Computed values

HSE06 on r2SCAN geometries run on InGaZnO₄ quenched into the amorphous state at 3 K ps⁻¹, O atom (bonded to 2 In, 1 Ga and 1 Zn at 1.93 to 2.27 Å), quenched, defect-free, sample ID 5 (remark: such values missed their lab check; a learned potential made the glass) finished: quadrupole coupling C_Q of ¹⁷O = -2.20 MHz